Calculated properties

| crystal | space group | system | functional | specific surface energy [J/m2] |
|---|---|---|---|---|
| B20 PtAl | P213 | (001) surface, 9.7 Å film | DFT (PBEsol) | 1.65 |